Calculated properties

crystal, symmetry, system, functional, remark, result
trigonal BaRu2O6, P-31m, -, LAK, -, calculated band gap 0.00 eV
tetragonal Li2AuCu3, P4/mmm, -, optPBE-vdW, -, lowest optical phonon at the zone centre (negative if imaginary) 85.01 cm⁻¹
orthorhombic GaAlBAs3, C2221, -, HSE06, -, calculated smallest direct gap 1.937 eV
tetragonal BaHgGa2Al, I-4m2, -, optPBE-vdW, -, density of states within about 0.2 eV of the Fermi level 0.370 states/eV per atom
In2GaAlSb3As, P1, -2% biaxial strain in the (001) plane, r²SCAN, -, lowest optical phonon at the zone centre (negative if imaginary) 50.17 cm⁻¹
monoclinic Sr2N2Cl, C2/c, under biaxial strain of -2% in the (001) plane, r2SCAN-L, -, density of states within about 0.2 eV of the Fermi level 0.456 states/eV per atom
tetragonal BaMgSb, I4/mmm, -, r²SCAN, -, lowest optical phonon at the zone centre (negative if imaginary) 52.28 cm⁻¹
monoclinic NiBi2, C2/m, -, rev-vdW-DF2, without LO-TO splitting, highest zone-center phonon frequency 201 cm-1
rhombohedral Y2OSeF2, R-3m, -, HSE06, -, density 5.530 g/cm³; mean distance to the nearest neighbour 2.375 Å; lattice constant a 3.900 Å; lattice constant c 42.51 Å; mean distance from the Y site to its first shell of neighbours 2.341 Å
tetragonal ordered In0.25Ga0.25Al0.5N, I-42m, +2.4% biaxial (001) strain at constant perpendicular cell length, GW (G0W0 from r2SCAN), -, calculated band gap 2.99 eV
inverse Heusler Fe2CoGe, -, -, BEEF-vdW, without LO-TO splitting, highest zone-center phonon frequency 255 cm-1
TiV2Rh9, P-3m1, -, PBEsol, -, formation energy -0.49 eV/atom
monoclinic Sn2PbS2I2, C2/m, -, r²SCAN, -, density 5.051 g/cm³; mean distance to the nearest neighbour 2.823 Å; lattice constant a 13.73 Å; lattice constant b 4.267 Å; lattice constant c 8.665 Å; β of the conventional cell 98.99 °
triclinic AgAuSn4Bi6, P1, -, PET-MAD-S 1.6 (machine-learned potential), -, transverse speed of sound in a polycrystal 1.177 km/s; elastic Debye temperature 117.9 K
cubic TiCuAl6, Fm-3m, -, HSE06, -, lowest optical phonon at the zone centre (negative if imaginary) 72.58 cm⁻¹
orthorhombic Zn2N, Pnnm, lattice fixed to that of Co2N, PBEsol, without LO-TO splitting, highest zone-center phonon frequency 725 cm-1